Calculated properties

HSE06 gives a Lu dopant on a Hf site adjacent to a Lu dopant on a Hf site in monoclinic HfO2 (space group P21/c) (net spin 1 μB at charge -1 and 0 μB at charge -2, in a metastable form at charge -1) (remark: one charge is never the lowest (negative U); the pair isn't bound at some charges) a (-/2-) charge transition level above the VBM of 0.69 eV and a (-/2-) charge transition level below the CBM of 5.03 eV.